According to CCSD(T)//ωB97X-D3(BJ), the gas-phase dissociation GaMeI2 → GaI2 + CH3 (remark: not checked against measurements) has a dissociation energy at 0 K of 3.01 eV.

According to r²SCAN-D4//ωB97X-D3(BJ), the gas-phase dissociation ScCl2I → ScCl2 + I (remark: not checked against measurements) has a dissociation energy at 0 K of 3.81 eV.

According to ωB97M-V//ωB97X-D3(BJ), F atom loss from gaseous HfFCl₂ to form HfCl₂ (remark: not checked against measurements) has a dissociation energy at 0 K of 6.64 eV.

At the ωB97M-V//ωB97X-D3(BJ) level, the gas-phase dissociation GeH(OH)3 → Ge(OH)3 + H (remark: not checked against measurements) shows a dissociation energy at 0 K of 3.48 eV.

According to r²SCAN-D4//ωB97X-D3(BJ), Cl atom loss from gaseous GeCl(OH)₃ to form Ge(OH)₃ (remark: not checked against measurements) has a dissociation energy at 0 K of 4.02 eV.

At the B2GP-PLYP-D3(BJ)//ωB97X-D3(BJ) level, F atom loss from gaseous MoO₂F to form MoO₂ (remark: not checked against measurements) shows a dissociation energy at 0 K of 5.88 eV.

According to B2GP-PLYP-D3(BJ)//ωB97X-D3(BJ), the gas-phase dissociation InCl3(NCMe) → InCl3 + MeCN (NCMe: acetonitrile) (remark: not checked against measurements) has a dissociation energy at 0 K of 0.99 eV.

According to r²SCAN-D4//ωB97X-D3(BJ), Cl atom loss from gaseous GaCl₂(NH₂) to form GaCl(NH₂) (remark: not checked against measurements) has a dissociation energy at 0 K of 4.29 eV.

At the CCSD(T)//ωB97X-D3(BJ) level, the gas-phase dissociation B(NMe2)2 → B(NMe2) + NMe2 (remark: not checked against measurements) shows a dissociation energy at 0 K of 3.22 eV.

According to ωB97M-V//ωB97X-D3(BJ), the gas-phase dissociation Cu(hfac)(vtms) → Cu(vtms) + hfac (hfac: hexafluoroacetylacetonato, vtms: vinyltrimethylsilane) (remark: not checked against measurements) has a dissociation energy at 0 K of 5.15 eV.

According to CCSD(T)//ωB97X-D3(BJ), the gas-phase dissociation PhEt → C8H9 (SMILES C[CH]c1ccccc1) + H (parent molecule: ethylbenzene) (remark: not checked against measurements) has a dissociation energy at 0 K of 3.74 eV.

At the ωB97M-V//ωB97X-D3(BJ) level, the gas-phase dissociation TiCl4(OMe2) → TiCl3(OMe2) + Cl (remark: not checked against measurements) shows a dissociation energy at 0 K of 2.83 eV.

At the r²SCAN-D4//ωB97X-D3(BJ) level, the dissociation of gaseous Ir(N₂) into Ir and N₂ (remark: not checked against measurements) shows a dissociation energy at 0 K of 1.32 eV.

At the PBE0-D3(BJ)//ωB97X-D3(BJ) level, the gas-phase dissociation SiMe2Et → SiMe2 + C2H5 (remark: not checked against measurements) shows a dissociation energy at 0 K of 2.63 eV.

According to r²SCAN-D4//ωB97X-D3(BJ), F atom loss from gaseous NbF₅(OH₂) to form NbF₄(OH₂) (remark: not checked against measurements) has a dissociation energy at 0 K of 5.63 eV.

According to r²SCAN-D4//ωB97X-D3(BJ), the gas-phase bond fission Ge₂H₆ → 2 GeH₃ (remark: not checked against measurements) has a dissociation energy at 0 K of 2.83 eV.